DFT results

[DFT-r2SCAN] Mg3Zn2O5 [I4/mmm] (remark: or more): hole mass in the heaviest direction = 50 mₑ
[an independent-particle absorption spectrum (r2SCAN, shifted to HSE06's gap)] BeNa2K2P2 [R-3m], gap: HSE06, wavelength: 589, thickness: 500: calculated height of the onset of absorption above the band gap = 0.68 eV, spread of the onset of absorption between polarisations = 0.62 eV, absorption coefficient at 589 nm = 0.14 per μm, limiting solar efficiency of a film 500 nm thick = 12.0 %
[PBEsol, at 0 K, by one route] Sn2NaKO3 [P1]: spontaneous polarisation = 2.3 μC/cm²
[DFT-r2SCAN] NbScS4 [P2]: volume = 22.4 Å³/atom
[HSE06 with spin-orbit coupling] La2SnS4 [Cc]: excess of the least direct gap over the band gap by HSE06 with spin-orbit coupling = 0.05 eV, narrowing of HSE06's band gap by spin-orbit coupling = 0.05 eV
[DFT-r2SCAN] PtO2 [C2/m]: formation energy = -0.59 eV/atom [experiment: PtO2 (phase not stated): formation enthalpy = -133.98 kJ/mol (298 K)]
[DFT-PBEsol] NbYbN2 [R-3m]: energy to lift an f electron into the empty bands, in the Hubbard-I limit = 5.7 eV
[DFT-HSE06] ZnNaP [P4/nmm]: calculated least direct gap = 1.81 eV